Calculated properties

Compound  Space group  Method  Remark  Hole effective mass (harmonic mean over directions) [m0]
Mg<sub>5</sub>Se<sub>2</sub>Te<sub>3</sub>  I-4m2, tetragonal  DFT (PBEsol)  doubtful  0.492